Computed values

[r2SCAN meta-GGA] VCrC (P3m1): Curie Weiss temperature = -3.9 K
[r2SCAN meta-GGA] ZrFe₂P₂ (P3̄m1) (remark: With all its spins parallel, the crystal lies 65 meV per spin above this order in r2SCAN, which is far more than in the model. So its spins don't follow the model, and none of these values can be relied on): Curie Weiss temperature = -40 K